DFT results

According to optPBE-vdW, a neutral tin vacancy (9-fold site) in Sn$_4$Ti$_5$ (P6$_3$/mcm) (supercell of 36 atoms) has a density of states within about 0.4 eV of the Fermi level of 0.963 states/eV per atom. At the r2SCAN level, lead at the antimony position (site 2 of 3) in Pd$_3$YBa$_2$Sb$_4$ (C222) (1 out of 12) shows a density of states within about 0.4 eV of the Fermi level of 0.382 states/eV per atom. According to MS-B86bl, calcium at the indium position in indium(II) telluride (InTe) (Fm-3m) (1 out of 16) has a density of states within about 0.4 eV of the Fermi level of 0.430 states/eV per atom. According to PBEsol, silicon at the germanium position (4-fold site) in CuZrGe$_2$ (P4/nmm) (1 out of 16) has a density of states within about 0.4 eV of the Fermi level of 0.383 states/eV per atom. According to AM05, Co substituting for Pt (site 2 of 3) in La3Pt4 (R-3) (1 in 16) has a density of states within about 0.4 eV of the Fermi level of 0.511 states/eV per atom. At the r²SCAN+D3(BJ)-ATM level, arsenic at the silicon position in NbSiSe (P4/nmm) (1 out of 8) shows a density of states within about 0.4 eV of the Fermi level of 0.392 states/eV per atom. At the r2SCAN level, FeMn$_3$B$_4$ (Pm) shows a density of states within about 0.4 eV of the Fermi level of 0.348 states/eV per atom, a spin polarisation near the Fermi level of -2.99 %, a shear modulus (Hill average) of 190.3 GPa, a Young's modulus (Hill average) of 450.8 GPa, a largest spin moment on one atom of 2.347 μB and a Poisson's ratio (Hill average) of 0.184. At the HSE03 level, Ga substituting for Zn in YZnGe (P63/mmc) (1 in 12) shows a density of states within about 0.4 eV of the Fermi level of 0.222 states/eV per atom. According to mBEEF, a neutral Al-on-Au antisite (9-fold site) in Sr2Au2Al (C2/m) (30-atom cell) has a density of states within about 0.4 eV of the Fermi level of 0.604 states/eV per atom. At the PBEsol level, carbon at the nitrogen position in ditungsten nitride (W$_2$N) (P6$_3$/mmc) (1 out of 8) shows a density of states within about 0.4 eV of the Fermi level of 0.538 states/eV per atom. At the MS0 level, Cu$_2$SiSe$_3$ (Imm2) shows a density of states within about 0.4 eV of the Fermi level of 0.097 states/eV per atom. According to r²SCAN+SOC, I substituting for S in PdBiS (P213) (1 in 8) has a density of states within about 0.4 eV of the Fermi level of 0.372 states/eV per atom. According to r2SCAN, ZnMnLa$_2$N (P4/mmm) has a density of states within about 0.4 eV of the Fermi level of 0.565 states/eV per atom and a largest spin moment on one atom of 3.136 μB. At the PBEsol level, antimony at the germanium position in Nb$_5$BGe$_3$ (P6$_3$/mcm) (16.7% Sb doping) shows a density of states within about 0.4 eV of the Fermi level of 0.525 states/eV per atom. At the r2SCAN level, a neutral aluminum vacancy (site 1 of 2) in Al$_2$FeMn (I-4m2) (supercell of 36 atoms) shows a density of states within about 0.4 eV of the Fermi level of 0.454 states/eV per atom, a spin polarisation near the Fermi level of -52.32 %, a net spin moment of the cell of 50.09 μB and a largest spin moment on one atom of 3.475 μB. According to optPBE-vdW, cadmium at the bismuth position in A15 BiNb$_3$ (1 out of 8) has a density of states within about 0.4 eV of the Fermi level of 1.002 states/eV per atom.